First-principles data

| crystal | symmetry | method | direct absorption edge (α = 1 μm⁻¹) [eV] | computed offset of the absorption onset above the band gap [eV] | direct absorption edge (α = 10 μm⁻¹) [eV] | linear absorption coefficient (direct transitions, 589 nm) [per μm] | η_max of an ideal 0.5 μm thick solar cell (direct transitions only) [%] |
|---|---|---|---|---|---|---|---|
| TaCl2F2 | No. 71 | r2SCAN+rVV10 shifted to the HSE06 gap | 3.85 | 0.77 | 4.00 | 0.00 | 0.7 |